First-principles data

Q: What does DFT (PBEsol) give for a substitutional W impurity at the Ta site (W<sub>Ta</sub>) in orthorhombic TiTa<sub>2</sub>Mo in Immm (1 in 18)?
A: The substitution energy is -0.1 eV.

Q: What does r²SCAN+D3(BJ)+SOC give for a substitutional Bi impurity at the Zr site (Bi<sub>Zr</sub>) in rhombohedral Y<sub>5</sub>Zr<sub>3</sub>N<sub>8</sub> in R-3m (1 in 6) (remark: doubtful: it includes the strain energy of another functional's geometry)?
A: The substitution energy is 6.8 eV.

Task: estimate the hybrid DFT (HSE06) result for a substitutional Ge impurity at the Ta site (Ge<sub>Ta</sub>) in wolframite indium orthotantalate in P2/c (1 in 4) (remark: doubtful: it includes the strain energy of another functional's geometry).
Answer: substitution energy 7.5 eV

Q: What does hybrid DFT (HSE06) give for a substitutional Fe impurity at the Sn site (Fe<sub>Sn</sub>) in rock-salt tin(II) selenide in Fm-3m (1 in 16) (remark: doubtful: it includes the strain energy of another functional's geometry)?
A: The substitution energy is 0.4 eV.

Q: What does DFT (r2SCAN) give for Te substituting for Ni (site 2 of 2) in La4Ni3O8 in I4/mmm (1 in 6) (remark: doubtful)?
A: The substitution energy is 1.0 eV.

Q: What does DFT (r2SCAN) give for a substitutional Ag impurity at the Al site (Ag<sub>Al</sub>) in rhombohedral lanthanum aluminum oxide in R-3c (1 in 8)?
A: The substitution energy is 10.2 eV.

Q: What does DFT (r2SCAN) give for a substitutional Li impurity at the Au site (Li<sub>Au</sub>) in monoclinic TiAu<sub>4</sub> in C2/m (1 in 24)?
A: The substitution energy is -0.7 eV.

Task: estimate the DFT (r2SCAN) result for a substitutional Cd impurity at the Zn site (Cd<sub>Zn</sub>) (12-fold site) in monoclinic Sc<sub>2</sub>Cu<sub>2</sub>Zn<sub>3</sub> in C2/m (1 in 12).
Answer: substitution energy 0.4 eV

Q: What does rVV10 give for a substitutional Si impurity at the Se site (Si<sub>Se</sub>) (site 1 of 2) in monoclinic tantalum(IV) selenide in Cm (1 in 24)?
A: The substitution energy is 2.0 eV.

Task: estimate the DFT (r2SCAN) result for a substitutional Pd impurity at the Y site (Pd<sub>Y</sub>) in B1 yttrium mononitride (1 in 16).
Answer: substitution energy 6.4 eV

Q: What does rev-vdW-DF2 give for a substitutional Zr impurity at the vanadium site (Zr<sub>V</sub>) in 1T-vanadium(IV) selenide (1 in 9) (remark: not the ground state; doubtful)?
A: The substitution energy is -1.4 eV.

Q: What does HSE06+D3(BJ) give for Sn substituting for Ga (site 4 of 8) in Ga8Te3Se3S2 in Cm (1 in 16) (remark: doubtful: it includes the strain energy of another functional's geometry)?
A: The substitution energy is 1.6 eV.

Q: What does r²SCAN+D3(BJ)-ATM give for Ga substituting for Zn in Cu3Zn in I4/mmm (1 in 9)?
A: The substitution energy is -0.1 eV.

Task: estimate the r²SCAN+D3(BJ) result for a substitutional Sn impurity at the As site (Sn<sub>As</sub>) in tetragonal Cu<sub>2</sub>AsO<sub>4</sub> in I4<sub>1</sub>/amd (1 in 4) (remark: doubtful: it includes the strain energy of another functional's geometry).
Answer: substitution energy -0.9 eV

Task: estimate the r²SCAN+rVV10 result for Co substituting for Pd in ScPdAg in I4mm (1 in 9) (remark: doubtful: it includes the strain energy of another functional's geometry).
Answer: substitution energy 1.6 eV

Task: estimate the DFT (r2SCAN) result for a substitutional Fe impurity at the Al site (Fe<sub>Al</sub>) (3-fold site) in D011 nickel trialuminide (1 in 24).
Answer: substitution energy 0.7 eV

Q: What does MACE-MPA-0 (machine-learned potential) give for a substitutional Au impurity at the Pd site (Au<sub>Pd</sub>) (10-fold site) in monoclinic Ca<sub>2</sub>Pd<sub>6</sub>Sb in C2/m (1 in 24)?
A: The substitution energy is 0.1 eV.

Task: estimate the DFT (PBEsol) result for a substitutional Zn impurity at the Ga site (Zn<sub>Ga</sub>) in orthorhombic Y<sub>5</sub>Ru<sub>2</sub>Ga in Fmmm (1 in 4).
Answer: substitution energy 0.6 eV

Q: What does r²SCAN+rVV10 give for a substitutional Ti impurity at the Zr site (Ti<sub>Zr</sub>) in cubic zirconium pyrovanadate in Pa-3 (1 in 4)?
A: The substitution energy is 1.4 eV.

Task: estimate the r²SCAN+SOC result for Al substituting for In (site 1 of 2) in Sc12TiIn3 in P4/mmm (1 in 6).
Answer: substitution energy 0.3 eV

Q: What does MACE-MPA-0 (machine-learned potential) give for a substitutional Ni impurity at the Ir site (Ni<sub>Ir</sub>) in tetragonal TbIrSi<sub>3</sub> in I4mm (1 in 5)?
A: The substitution energy is 0.7 eV.

Task: estimate the PET-MAD-S 1.6 (machine-learned potential) result for a substitutional In impurity at the Zn site (In<sub>Zn</sub>) in hexagonal SrPtZn in P6<sub>3</sub>/mmc (1 in 8).
Answer: substitution energy 0.2 eV

Task: estimate the SOGGA result for C substituting for B in YRh2NiB in P2/m (1 in 6) (remark: doubtful: it includes the strain energy of another functional's geometry).
Answer: substitution energy 1.5 eV

Q: What does r²SCAN+SOC give for a substitutional Pt impurity at the Pd site (Pt<sub>Pd</sub>) (11-fold site) in orthorhombic BaPd<sub>4</sub>B in Pnma (1 in 16) (remark: doubtful: it includes the strain energy of another functional's geometry)?
A: The substitution energy is -0.2 eV.